At the r²SCAN+rVV10 level, a F-for-O substitution (site 1 of 4) in CuZnP₂O₇ (space group C2) (1 in 28) (remark: doubtful: it includes the strain energy of another functional's geometry) shows an energy of substitution of 0.8 eV. According to optB88-vdW, Sb substituting for Se (site 4 of 7) in HfSn3SSe7 (space group P3m1) (1 in 21) (remark: doubtful: the moment doesn't fit the electron count, so bands are partly filled on this k-mesh) has a total magnetization of the cell of 0.748 Bohr magnetons and a max. atomic spin moment m_s of 0.195 Bohr magnetons. According to GW (G0W0@HSE06), K₃NaH₄S₄ (space group P1) has an energy at which optical absorption first reaches 10 per micrometre of 6.979 eV, a spectral reflectance at 589 nm of 4.276 %, a 589 nm refractive index of 1.521, an absorption index k at 589 nm of 0.000, a 193 nm refractive index of 1.770 and an absorption index k at 193 nm of 0.108. At the r²SCAN+SOC level, the Pt₂Ag₃ (101) surface (space group I4/mmm) (5.5 Å film) (remark: doubtful: it includes the strain energy of another functional's geometry) shows a specific surface energy of 1.4 J/m2. According to DFT-HSE06, a (010) film of Pt5In (about 8 Å thick ({110} on the underlying cubic axes)) has a vacuum work function of 5.2 eV. According to SevenNet-l3i5 (machine-learned potential), the ScBiO₃ (100) surface (space group Pnma) (8.8 Å film) has a specific surface energy of 0.8 J/m2. At the DFT-r2SCAN level, CaVAs₂O₈ (space group C2/m) (remark: doubtful: it includes the strain energy of another functional's geometry) shows a formation energy from the elements of -2.1 eV per atom. At the DFT-PBEsol level, the NbSiC₂ (100) surface (space group Pmn2₁) (9.5 Å film) shows a specific surface energy of 2.0 J/m2. According to rVV10, a Ni-for-Ge substitution in hexagonal GST147 (1 in 4) has a total magnetization of the cell of 2 Bohr magnetons and a max. atomic spin moment m_s of 0.993 Bohr magnetons. At the MGGAC level, a S-for-Cl substitution in Sr₂CuO₂Cl (space group R3̄m) (1 in 4) shows a total magnetization of the cell of 1 Bohr magnetons and a max. atomic spin moment m_s of 0.207 Bohr magnetons. At the AM05 level, a neutral vacant Sn site (site 2 of 3) in Sn₅Ge₁₁ (space group P4̄m2) (32-atom cell, Sn-rich) (remark: doubtful: it includes the strain energy of another functional's geometry) shows an E_f of 2.3 eV. According to optB88-vdW, Hf2S (space group P-3m1) has a density of states N(E) averaged over approximately E_F ± 0.2 eV of 0.276 states/eV per atom and a ⟨v_F⟩ of 4.900 10⁵ m/s. According to DFT-r2SCAN, the La₃BiS₂ (112̄0) surface (space group P3̄m1) (8.6 Å film) has a mean nearest-neighbour distance of 2.931 Å, an extent of the slab's atomic coordinates along the surface normal of 7.265 Å and a minimum distance between any two atoms of 2.829 Å. At the DFT-r2SCAN level, CsFeI4 (space group P21/c) (remark: not the ground state) shows a max. atomic spin moment m_s of 3.775 Bohr magnetons. At the MS-B86bl level, the ZrRhAs (010) surface (space group Pnma) (7.8 Å film) (remark: doubtful: it includes the strain energy of another functional's geometry) shows a specific surface energy of 2.0 J/m2. According to DFT-r2SCAN, the Cd₅SSe₂Te₂ (010) surface (space group Cm) (6.6 Å film) has a calculated bandgap energy of 1.9 eV.